First-principles data

According to DFT (PBE), CsP2S6Tl (Imm2, No. 44) (remark: doubtful: it includes the strain energy of another functional's geometry) has an enthalpy of formation of -0.54 eV/atom.